[r2SCAN] AuPbAs (space group P3m1) (remark: without LO-TO splitting): highest zone-center phonon frequency = 160 cm-1
[SevenNet-0 (machine-learned potential)] PbZn₅ (space group R32, no. 155), on the lattice of Ni5Pb (remark: without LO-TO splitting): highest zone-center phonon frequency = 307 cm-1
[HSE06+D3(BJ)] Hf₃Se₂ (space group I4/mmm, no. 139), +1% uniaxial strain along [110] (remark: without LO-TO splitting): highest zone-center phonon frequency = 218 cm-1
[SevenNet-l3i5 (machine-learned potential)] B2NP (space group R3m), +1.5% biaxial strain in the (0001) plane, other dimensions held (remark: without LO-TO splitting): highest zone-center phonon frequency = 1052 cm-1
[SevenNet-0 (machine-learned potential)] BaNiSi2 (space group R3m) (remark: without LO-TO splitting): highest zone-center phonon frequency = 298 cm-1
[PBEsol] V₂MgS₆ (space group C2/m, no. 12), -1.5% biaxial strain in the (001) plane (remark: without LO-TO splitting): highest zone-center phonon frequency = 541 cm-1
[SevenNet-0+D3(BJ) (machine-learned potential)] CsNO2 (space group C2) (remark: without LO-TO splitting): highest zone-center phonon frequency = 1288 cm-1
[HSE06] B20 CrGe (space group P213) (remark: doubtful; without LO-TO splitting): highest zone-center phonon frequency = 231 cm-1